Within HSEsol, the (110) face of VPtGa (No. 107) (7.8 Å thick layer) is found to have a mean density of states in a window of roughly ±0.2 eV centred on EF of 0.560 states/eV per atom.
Within DFT-HSE06, Ag₇Cu₃ (No. 99) is found to have a mean density of states in a window of roughly ±0.2 eV centred on EF of 0.241 states/eV per atom.